Calculated properties

[SevenNet-0 (machine-learned potential)] Ta₅Pd₂ (I4/mmm, No. 139): min. optical phonon freq. at Γ (imag. as negative) = 52.54 cm^-1
[r2SCAN] Pt₅Al (P6̄2m, No. 189): min. optical phonon freq. at Γ (imag. as negative) = 65.92 cm^-1
[CHGNet 0.3.0 (machine-learned potential)] Ga₄Sb₃P (P4̄3m, No. 215), -4.5% strain applied along the [111] axis: min. optical phonon freq. at Γ (imag. as negative) = 56.33 cm^-1
[EAM (force field)] WMo₄ (C2/m, No. 12): min. optical phonon freq. at Γ (imag. as negative) = 133.5 cm^-1
[PET-OMAD-S (machine-learned potential)] MoPt2-type WPt₂, biaxial ε∥ = +2%, (001) plane: min. optical phonon freq. at Γ (imag. as negative) = 98.59 cm^-1
[PBEsol] Cu₃AlS₄ (I4̄2m, No. 121), +1.5% strain applied along the [001] axis: min. optical phonon freq. at Γ (imag. as negative) = 94.17 cm^-1
[r2SCAN] Cu₅Ag₃ (Amm2, No. 38): min. optical phonon freq. at Γ (imag. as negative) = 55.64 cm^-1
[HSE06] Pd₃Mg (I4/mmm, No. 139): min. optical phonon freq. at Γ (imag. as negative) = 127.3 cm^-1
[HSE06] Mg₂ZnPb₃Se₃Te₃ (P31m, No. 157): min. optical phonon freq. at Γ (imag. as negative) = 38.23 cm^-1
[r²SCAN+D3(BJ)-ATM] hafnium dioxide (Pmn2₁, No. 31): min. optical phonon freq. at Γ (imag. as negative) = 118.4 cm^-1, direction-averaged optical dielectric constant = 4.690, long-wavelength index of refraction (isotropic average) = 2.166 [experiment: HfO2 (phase not stated): electronic permittivity 4 (from refractive index squared), refractive index 1.95 (infrared)]
[PBEsol] Ba₂AlBiO₆ (Fm3̄m, No. 225): min. optical phonon freq. at Γ (imag. as negative) = 80.22 cm^-1
[PET-OMat-S (machine-learned potential)] LuRhH₆ (R3̄m, No. 166): min. optical phonon freq. at Γ (imag. as negative) = -66.47 cm^-1
[GFN1-xTB (tight binding)] 1T-NbSe2 (P-3m1), at 8 GPa: min. optical phonon freq. at Γ (imag. as negative) = 134.8 cm^-1
[r2SCAN] ScZrCoZn (P4mm), +4.5% shear strain between [001] and [100]: min. optical phonon freq. at Γ (imag. as negative) = 127.7 cm^-1
[LDA] Ca₂AuBi (Fm3̄m, No. 225), biaxial ε∥ = -2.25%, (001) plane: min. optical phonon freq. at Γ (imag. as negative) = 42.53 cm^-1
[PBEsol] CaNiSiGe₂ (I4mm, No. 107): min. optical phonon freq. at Γ (imag. as negative) = 129.0 cm^-1, e-ph resistivity at 300 K (I ∥ ab) = 15.21 μΩ·cm, c-axis electron-phonon resistivity at 300 K = 21.92 μΩ·cm, electron-phonon mass enhancement parameter λ = 0.411, electron mean free path λ (300 K) = 9.189 nm
[PBEsol] LaInAlGe₂ (P3m1, No. 156): min. optical phonon freq. at Γ (imag. as negative) = 79.38 cm^-1
[PBEsol] Hg₄ZnS₅ (I4̄m2, No. 119), +1% strain along the [100] axis, no transverse cell relaxation: min. optical phonon freq. at Γ (imag. as negative) = 22.74 cm^-1
[PBEsol] Mg₂TiAl (P4/mmm, No. 123): min. optical phonon freq. at Γ (imag. as negative) = 221.4 cm^-1, e-ph resistivity at 300 K (I ∥ ab) = 12.67 μΩ·cm, c-axis electron-phonon resistivity at 300 K = 19.45 μΩ·cm, electron-phonon mass enhancement parameter λ = 0.152, electron mean free path λ (300 K) = 11.83 nm
[r2SCAN] CsRb2AgF4 (Imm2): min. optical phonon freq. at Γ (imag. as negative) = 31.09 cm^-1, direction-averaged optical dielectric constant = 2.370, long-wavelength index of refraction (isotropic average) = 1.539
[r2SCAN] K₂LaYO₄ (P2/m, No. 10), sheared by +3.38% between the [010] and [001] axes: min. optical phonon freq. at Γ (imag. as negative) = 86.47 cm^-1, direction-averaged optical dielectric constant = 3.415, long-wavelength index of refraction (isotropic average) = 1.848
[PBEsol] Ca₃AlGa₂Si₂NbO₁₄ (C2, No. 5): min. optical phonon freq. at Γ (imag. as negative) = 53.31 cm^-1, direction-averaged optical dielectric constant = 3.567, long-wavelength index of refraction (isotropic average) = 1.889
[HISS] Pd₂Cd₃ (P3̄m1, No. 164): min. optical phonon freq. at Γ (imag. as negative) = 82.17 cm^-1
[PBEsol] Si₄Ge₃Sn (Cm, No. 8), biaxial ε∥ = -3%, (001) plane: min. optical phonon freq. at Γ (imag. as negative) = -34.70 cm^-1